Calculated properties

r2SCAN with hybrid band edges run on 4H-SiC channel with an a-Y0.7Hf0.3O1.65 dielectric (remark: a learned potential made the glass; this method failed a lab check: barrier for electrons) finished: conduction band discontinuity (insulator minus the semiconductor) = 0.219 eV
HSE run on As_Si at the PtSi(001)/Si(001) interface, 0.84×10¹⁴ per cm² (remark: a nearly equal site gives another shift; an idealized interface; the same calculation in r2SCAN failed its lab check) finished: n-type SBH = 0.77 eV, Schottky barrier height to p-type material, φ_Bp = 0.38 eV
r2SCAN+rVV10 with HSE06 band edges run on Fm-3m Cu(100) on I-42m Cu2ZnGeS4(001) (remark: this method failed a lab check: a barrier's change between two metals on one substrate) finished: n-type Schottky barrier height = 0.49 eV, p-type Schottky barrier height = 1.18 eV
r2SCAN+rVV10 with HSE06 band edges run on film of cubic Au(100) on rhombohedral CuAlO2(01-12) (remark: this method failed a lab check: a barrier's change between two metals on one substrate) finished: n-type Schottky barrier height = 2.00 eV, p-type Schottky barrier height = 1.50 eV
r2SCAN with HSE06 band edges run on VN on GaP(100) (remark: this method failed a lab check: a barrier's change between two contacts on one III–V crystal; this method failed a lab check: a barrier's change between two nitrides or other such compounds on Si or Ge) finished: n-type Schottky barrier height = 1.35 eV, p-type Schottky barrier height = 0.89 eV
r2SCAN+rVV10 with HSE06 band edges run on film of orthorhombic HfGe2(010) on tetragonal InGaSb2(100) [zincblende (110)] (remark: this method failed a lab check: a barrier's change between two metals on one substrate) finished: n-type Schottky barrier height = 0.04 eV, p-type Schottky barrier height = 0.08 eV
r2SCAN with HSE06 band edges run on VSi2 on GaP(001) (remark: this method failed a lab check: a barrier's change between two contacts on one III–V crystal; this method failed a lab check: a barrier's change between two nitrides or other such compounds on Si or Ge) finished: n-type Schottky barrier height = 1.28 eV, p-type Schottky barrier height = 0.95 eV
r2SCAN+rVV10 with HSE06 band edges run on Re(0001) on SnO2(100) (rutile structure) (remark: the interface didn't stay intact) finished: n-type Schottky barrier height = -0.66 eV
r2SCAN+rVV10 with HSE06 band edges run on Pm-3m Ti3InN(110) on Pnma LaYO3(100) (remark: this method failed a lab check: a barrier's change between two metals on one substrate) finished: n-type Schottky barrier height = 2.38 eV, p-type Schottky barrier height = 3.97 eV
r2SCAN+rVV10 with HSE06 band edges run on film of hexagonal TaSi2(0001) on tetragonal Cu2ZnGeSe4(001) (remark: this method failed a lab check: a barrier's change between two metals on one substrate) finished: n-type Schottky barrier height = 0.34 eV, p-type Schottky barrier height = 0.46 eV
r2SCAN+rVV10 with HSE06 band edges run on film of tetragonal In(110) on orthorhombic YAlO3(100) (remark: this method failed a lab check: a barrier's change between two metals on one substrate) finished: n-type Schottky barrier height = 2.79 eV, p-type Schottky barrier height = 4.57 eV
r2SCAN+rVV10 with HSE06 band edges run on film of cubic Co2FeSi(110) on orthorhombic Sc2Te3(001) (remark: this method failed a lab check: a barrier's change between two metals on one substrate) finished: n-type Schottky barrier height = 0.12 eV, p-type Schottky barrier height = 0.21 eV
r2SCAN+rVV10 with HSE06 band edges run on monolayer WSe2 on Bi(01-12) (remark: this method failed a lab check: a barrier's change between two contacts, against spectra) finished: n-type Schottky barrier height = 0.694 eV, p-type Schottky barrier height = 1.055 eV
r2SCAN+rVV10 with HSE06 band edges run on Fd-3m LaRh2(111) on C2/c Ta2O5(100) (remark: this method failed a lab check: a barrier's change between two metals on one substrate) finished: n-type Schottky barrier height = 0.34 eV, p-type Schottky barrier height = 4.35 eV
r2SCAN with HSE06 band edges run on ZrGa on ZnO(0001) (remark: this method failed its lab check) finished: n-type Schottky barrier height = 0.05 eV, p-type Schottky barrier height = 2.45 eV
r2SCAN with HSE06 band edges run on MoNi4 on ZnS(110) (remark: this method failed its lab check) finished: n-type Schottky barrier height = 1.41 eV, p-type Schottky barrier height = 1.95 eV
r2SCAN+rVV10 with HSE06 band edges run on P-3m1 Ta2C(01-11) on F-43m ScNiSb(110) (remark: this method failed a lab check: a barrier's change between two metals on one substrate) finished: n-type Schottky barrier height = 0.30 eV, p-type Schottky barrier height = 0.06 eV
r2SCAN+rVV10 with HSE06 band edges run on ZrO2(−111) (baddeleyite structure) covered by Cu(111) finished: n-type Schottky barrier height = 1.63 eV; vs expt.: Cu on ZrO2: Schottky barrier for electrons = 3.25 eV (ALD film on (100) Si, internal photoemission)
r2SCAN with HSE06 band edges run on ErPt3 on GaN(000-1) (remark: this method failed its lab check; 4f levels left out) finished: n-type Schottky barrier height = 1.99 eV, p-type Schottky barrier height = 1.17 eV
r2SCAN+rVV10 with HSE06 band edges run on TiO2-terminated BaTiO3(001) (cubic perovskite type) covered by Cd(0001) finished: n-type Schottky barrier height = 0.00 eV
r2SCAN with HSE06 band edges run on VPd2 on Ge(110) (remark: this method failed its lab check) finished: n-type Schottky barrier height = 0.68 eV, p-type Schottky barrier height = -0.02 eV
r2SCAN+rVV10 with HSE06 band edges run on Pnma TiB(101) on P63mc ZnS(10-10) [4H polytype] (remark: this method failed a lab check: a barrier's change between two metals on one substrate) finished: n-type Schottky barrier height = 1.19 eV, p-type Schottky barrier height = 2.25 eV
r2SCAN with HSE06 band edges run on ScPd on Ga2AsP(110) (remark: this method failed its lab check) finished: n-type Schottky barrier height = 0.80 eV, p-type Schottky barrier height = 1.01 eV
r2SCAN+rVV10 with HSE06 band edges run on film of cubic VTc(110) on orthorhombic Si2CN4(100) (remark: this method failed a lab check: a barrier's change between two metals on one substrate) finished: n-type Schottky barrier height = 3.03 eV, p-type Schottky barrier height = 2.74 eV